According to r2SCAN, H diffusion along the Σ5 (310)[001] symmetric tilt grain boundary in fcc Rh (remark: this method missed its lab check) has a segregation energy from its most stable site in bulk Rh (negative if bound) of -0.36 eV.